compound  space group  case  functional  remark  result
Y₄Bi₃Sb  Pm3̄m, No. 221  -  GGA-PBE  without LO-TO splitting  highest-frequency Γ mode without LO–TO splitting 149 cm⁻¹
indium orthovanadate (InVO₄)  I4₁/a, No. 88  uniaxial [110] strain of -0.75%  GGA-PBEsol  -  electron effective mass 1.11 m0
ordered Ga₀.₅Al₀.₅BN₂  P3m1, No. 156  biaxially strained by -4.5% in the (0001) plane  HSE06@PBE  -  calculated band gap 2.82 eV
GeSc₂Se₂Te₂  -  isolated sheet  r²SCAN  -  density of states N(E) averaged over approximately EF ± 0.2 eV 0.220 states/eV per atom
scandium orthoniobate (ScNbO₄)  P4̄m2, No. 115  -  MACE-MPA-0+D3(BJ) (machine-learned potential)  -  average volume per atom 10.6 A^3/atom
HfGe₃O₈  P4̄2m, No. 111  lattice parameters set to HfSn₃O₈ values  PW91  doubtful: the gap is so narrow that the bands may be crossed or inverted  calculated band gap 0.08 eV
Y₂GaP₃  P6̄m2, No. 187  lattice parameters set to Sc₂GaP₃ values  GGA-PBEsol  -  calculated band gap 0.00 eV
NaLaHf₂Se₆  Amm2, No. 38  -  GGA-PBE  -  harmonic average of the effective mass of holes over crystal directions 0.620 m0